According to DFT (PBE), Ag2As2SnS6 in P-3, trigonal has an elastic stiffness coefficient c11 of 96.33 GPa, an elastic stiffness coefficient c12 of 35.88 GPa, an elastic stiffness coefficient c13 of 2.40 GPa, an elastic stiffness coefficient c33 of 4.57 GPa and an elastic stiffness coefficient c44 of -0.59 GPa.

According to DFT (PBEsol), β-quartz silica (remark: doubtful: the cell is unstable against strain in DFT) has an elastic stiffness coefficient c11 of 195.9 GPa, an elastic stiffness coefficient c12 of 85.65 GPa, an elastic stiffness coefficient c13 of 116.8 GPa, an elastic stiffness coefficient c33 of 194.3 GPa and an elastic stiffness coefficient c44 of -5.25 GPa. Measurements on it find a C11 of 117 GPa (β, hexagonal, single crystal, adiabatic, high-temperature phase), a C12 of 16 GPa (β-quartz, high-temperature phase), a C13 of 32.8 GPa (β-quartz), a C33 of 110.4 GPa (β-quartz) and a C44 of 36.06 GPa (β-quartz).

At the SevenNet-0 (machine-learned potential) level, ZnNiTe2 in P-3m1, trigonal shows an elastic stiffness coefficient c11 of 79.95 GPa, an elastic stiffness coefficient c12 of 82.95 GPa, an elastic stiffness coefficient c13 of 59.76 GPa, an elastic stiffness coefficient c33 of 82.62 GPa and an elastic stiffness coefficient c44 of 7.11 GPa.

At the PET-OMat-S (machine-learned potential) level, MnPtIn in P63/mmc, hexagonal shows an elastic stiffness coefficient c11 of 147.6 GPa, an elastic stiffness coefficient c12 of 170.8 GPa, an elastic stiffness coefficient c13 of 56.32 GPa, an elastic stiffness coefficient c33 of 170.5 GPa and an elastic stiffness coefficient c44 of 11.77 GPa.

According to DFT (PBE), Ni (nickel) in Im-3m, cubic (remark: doubtful: the cell is unstable against strain in DFT) has an elastic stiffness coefficient c11 of 141.8 GPa, an elastic stiffness coefficient c12 of 222.0 GPa and an elastic stiffness coefficient c44 of 154.7 GPa.

According to MACE-MPA-0 (machine-learned potential), Ba2HfSi2O8 in P4bm, tetragonal has an elastic stiffness coefficient c11 of 188.4 GPa, an elastic stiffness coefficient c12 of 72.81 GPa, an elastic stiffness coefficient c13 of 49.76 GPa, an elastic stiffness coefficient c33 of 83.76 GPa and an elastic stiffness coefficient c44 of -11.62 GPa.

At the EAM (force field) level, fluorite-type copper dialuminide in Fm-3m, cubic shows an elastic stiffness coefficient c11 of 121.6 GPa, an elastic stiffness coefficient c12 of 83.70 GPa and an elastic stiffness coefficient c44 of -6.82 GPa.

According to PET-OMat-S (machine-learned potential), RbHf2PCl6 in P4/mmm, tetragonal has an elastic stiffness coefficient c11 of 95.61 GPa, an elastic stiffness coefficient c12 of 19.33 GPa, an elastic stiffness coefficient c13 of 18.95 GPa, an elastic stiffness coefficient c33 of 89.35 GPa and an elastic stiffness coefficient c44 of 0.03 GPa.

According to PBE+D3(BJ), Ag2P in P6/mmm (remark: doubtful: the cell is unstable against strain in DFT) has an elastic stiffness coefficient c11 of 117.7 GPa, an elastic stiffness coefficient c12 of 135.7 GPa, an elastic stiffness coefficient c13 of 48.51 GPa, an elastic stiffness coefficient c33 of 207.0 GPa and an elastic stiffness coefficient c44 of -10.29 GPa.

According to RPBE, Li8Se3O in Pm-3m, cubic (remark: doubtful: the cell is unstable against strain in DFT) has an elastic stiffness coefficient c11 of 79.11 GPa, an elastic stiffness coefficient c12 of 14.28 GPa and an elastic stiffness coefficient c44 of -154.4 GPa.

At the PET-OMat-S (machine-learned potential) level, Ni2VSb in Fm-3m (remark: doubtful: the cell is unstable against strain in DFT) shows an elastic stiffness coefficient c11 of 126.0 GPa, an elastic stiffness coefficient c12 of 151.2 GPa and an elastic stiffness coefficient c44 of 60.59 GPa.

At the DFT (LDA) level, matlockite-type CaFCl (on the lattice of SrFCl) shows an elastic stiffness coefficient c11 of 65.20 GPa, an elastic stiffness coefficient c12 of 10.45 GPa, an elastic stiffness coefficient c13 of 21.96 GPa, an elastic stiffness coefficient c33 of 10.47 GPa and an elastic stiffness coefficient c44 of 15.90 GPa.

According to PET-MAD-S 1.6 (machine-learned potential), RuSi2 in Fm-3m, cubic (remark: doubtful: the cell is unstable against strain in DFT) has an elastic stiffness coefficient c11 of 137.1 GPa, an elastic stiffness coefficient c12 of 142.2 GPa and an elastic stiffness coefficient c44 of -32.80 GPa.

According to DFT (PBE), MgSnO2 in P-6m2, hexagonal (remark: doubtful: the cell is unstable against strain in DFT) has an elastic stiffness coefficient c11 of 90.69 GPa, an elastic stiffness coefficient c12 of 110.2 GPa, an elastic stiffness coefficient c13 of 59.46 GPa, an elastic stiffness coefficient c33 of 146.4 GPa and an elastic stiffness coefficient c44 of 37.13 GPa.

According to MACE-MPA-0 (machine-learned potential), TaTi3 in Fm-3m, cubic has an elastic stiffness coefficient c11 of 108.9 GPa, an elastic stiffness coefficient c12 of 116.5 GPa and an elastic stiffness coefficient c44 of 33.73 GPa.

At the BLYP level, AgInOS in R3m, rhombohedral shows an elastic stiffness coefficient c11 of 109.2 GPa, an elastic stiffness coefficient c12 of 62.29 GPa, an elastic stiffness coefficient c13 of 41.34 GPa, an elastic stiffness coefficient c33 of 84.75 GPa and an elastic stiffness coefficient c44 of -62.36 GPa.

At the DFT (PBEsol) level, Sr4GeBr4 in P-43m, cubic (on the lattice of Ca4GeBr4) shows an elastic stiffness coefficient c11 of 54.19 GPa, an elastic stiffness coefficient c12 of 37.98 GPa and an elastic stiffness coefficient c44 of -18.73 GPa.

At the SevenNet-l3i5 (machine-learned potential) level, Mn3ISn2N in R3m, rhombohedral (remark: doubtful: it relaxed to a cell whose proportions differ from the given one's by over 8%) shows an elastic stiffness coefficient c11 of 82.35 GPa, an elastic stiffness coefficient c12 of 8.49 GPa, an elastic stiffness coefficient c13 of 5.24 GPa, an elastic stiffness coefficient c33 of 30.41 GPa and an elastic stiffness coefficient c44 of -0.54 GPa.

According to SevenNet-0 (machine-learned potential), NaCl-type copper(I) chloride has an elastic stiffness coefficient c11 of 51.91 GPa, an elastic stiffness coefficient c12 of 63.86 GPa and an elastic stiffness coefficient c44 of 20.86 GPa.

According to MACE-MPA-0 (machine-learned potential), La2GaInO6 in R-3 has an elastic stiffness coefficient c11 of 230.2 GPa, an elastic stiffness coefficient c12 of 141.1 GPa, an elastic stiffness coefficient c13 of 85.68 GPa, an elastic stiffness coefficient c33 of 234.7 GPa and an elastic stiffness coefficient c44 of 21.73 GPa.

According to PET-OMat-S (machine-learned potential), AuCuNiSn in F-43m, cubic has an elastic stiffness coefficient c11 of 90.17 GPa, an elastic stiffness coefficient c12 of 123.8 GPa and an elastic stiffness coefficient c44 of 21.38 GPa.

According to PET-OMat-S (machine-learned potential), TaNbN2 in P3m1 has an elastic stiffness coefficient c11 of 209.6 GPa, an elastic stiffness coefficient c12 of 200.9 GPa, an elastic stiffness coefficient c13 of 197.1 GPa, an elastic stiffness coefficient c33 of 438.7 GPa and an elastic stiffness coefficient c44 of -66.02 GPa.

According to DFT (LDA), PbSnCSe in P3m1, trigonal has an elastic stiffness coefficient c11 of 165.2 GPa, an elastic stiffness coefficient c12 of 47.71 GPa, an elastic stiffness coefficient c13 of 9.41 GPa, an elastic stiffness coefficient c33 of 28.31 GPa and an elastic stiffness coefficient c44 of -11.72 GPa.

At the SevenNet-0 (machine-learned potential) level, bct indium (remark: doubtful) shows an elastic stiffness coefficient c11 of 30.41 GPa, an elastic stiffness coefficient c12 of 30.87 GPa, an elastic stiffness coefficient c13 of 29.33 GPa, an elastic stiffness coefficient c33 of 31.92 GPa and an elastic stiffness coefficient c44 of -0.27 GPa. As measured, In (I4/mmm) has a C11 of 45 GPa, a C12 of 40 GPa (single crystal), a C13 of 40.51 GPa (tetragonal), a C33 of 45.3 GPa (bct, single crystal, 300 K) and a C44 of 6.6 GPa (tetragonal).

According to PBE+D3(BJ), PbGeP2 in P3m1 (remark: doubtful: the cell is unstable against strain in DFT) has an elastic stiffness coefficient c11 of 89.58 GPa, an elastic stiffness coefficient c12 of 25.09 GPa, an elastic stiffness coefficient c13 of 6.77 GPa, an elastic stiffness coefficient c33 of 38.43 GPa and an elastic stiffness coefficient c44 of -7.88 GPa.

According to SevenNet-l3i5 (machine-learned potential), RbAgI2 in P-3m1, trigonal has an elastic stiffness coefficient c11 of 16.91 GPa, an elastic stiffness coefficient c12 of 16.10 GPa, an elastic stiffness coefficient c13 of 9.42 GPa, an elastic stiffness coefficient c33 of 26.99 GPa and an elastic stiffness coefficient c44 of -2.57 GPa.

According to DFT (LDA), CoV2 in Fm-3m (remark: doubtful: the cell is unstable against strain in DFT) has an elastic stiffness coefficient c11 of 248.4 GPa, an elastic stiffness coefficient c12 of 175.2 GPa and an elastic stiffness coefficient c44 of -24.00 GPa.

According to DFT (r2SCAN), CuGaO2 (copper gallium oxide) in R-3m, rhombohedral (on the lattice of CuInO2) has an elastic stiffness coefficient c11 of 48.77 GPa, an elastic stiffness coefficient c12 of 56.37 GPa, an elastic stiffness coefficient c13 of 26.64 GPa, an elastic stiffness coefficient c33 of 257.6 GPa and an elastic stiffness coefficient c44 of 37.56 GPa.

At the SevenNet-l3i5 (machine-learned potential) level, Nb2Se5 in I4/mmm, tetragonal shows an elastic stiffness coefficient c11 of 52.97 GPa, an elastic stiffness coefficient c12 of 55.30 GPa, an elastic stiffness coefficient c13 of 31.55 GPa, an elastic stiffness coefficient c33 of 44.50 GPa and an elastic stiffness coefficient c44 of 5.89 GPa.

According to DFT (LDA), fcc molybdenum (remark: doubtful: the cell is unstable against strain in DFT) has an elastic stiffness coefficient c11 of 135.8 GPa, an elastic stiffness coefficient c12 of 332.0 GPa and an elastic stiffness coefficient c44 of -2.29 GPa.

According to DFT (PBEsol), SnZnSSe in R3m, rhombohedral (remark: doubtful: the cell is unstable against strain in DFT) has an elastic stiffness coefficient c11 of 68.19 GPa, an elastic stiffness coefficient c12 of 45.43 GPa, an elastic stiffness coefficient c13 of 4.41 GPa, an elastic stiffness coefficient c33 of 8.01 GPa and an elastic stiffness coefficient c44 of -2.59 GPa.

According to PET-OMAD-S (machine-learned potential), Au7Pd3Sn2Bi3 in P3m1, trigonal has an elastic stiffness coefficient c11 of 113.8 GPa, an elastic stiffness coefficient c12 of 108.2 GPa, an elastic stiffness coefficient c13 of 78.33 GPa, an elastic stiffness coefficient c33 of 137.5 GPa and an elastic stiffness coefficient c44 of 6.94 GPa.